Crystal & Case & Theory & Remark & s-like net spin within the atom's PAW radius [electrons] & p-electron spin moment of the atom within its PAW sphere [electrons] & d spin density integrated over the atom's PAW sphere [electrons] \\
\hline
amorphous InGaZnO$_{4}$ generated with a cooling rate of 270 K/ps & Ga atom (neighbours O at 1.86, 1.86, 1.88, 2.09 and 2.14 Å; nearest metal Ga at 3.22 Å; 6.81 Å from the defect) at an O vacancy holding one H (charge 0; as H on metal; the missing O was bonded to 1 In and 2 Ga; nearest metals Ga at 1.7 Å, Ga at 1.7 Å, Zn at 2.9 Å, In at 3.4 Å and Zn at 3.5 Å) & LAK on r²SCAN geometries & a learned potential made the glass; this form is never the stable one in HSE06 & 0.003 & 0.002 & 0.001 \\